First-principles data

W(110), with half a layer of O in threefold hollows (2×1), reaction [C4H9S]* + Ru(EtCp)2 → EtCp* + [C4H9S]Ru(EtCp) (Ru(EtCp)2 = bis(ethylcyclopentadienyl)ruthenium) at a full inhibitor layer of butanethiol (bound by BuSH → C4H9S* + ½ H2; 5.3 per nm²), less one molecule per cell,, 1.70 nm² cell, gas at 10 Pa / transition-state theory on optB88-vdW//r2SCAN+rVV10 (remark: not checked against measurements; a lower path may exist; from a constrained structure, not a true saddle; the reference layer relaxed to a lower form; with estimated vibrations) / Arrhenius E_a of the reaction from the adsorbed state at 250 °C 4.77 eV / base-10 logarithm of the unimolecular rate constant from the adsorbed state in s⁻¹ at 250 °C -32.4 / decadic logarithm of the reaction probability per incident molecule at 250 °C -42.9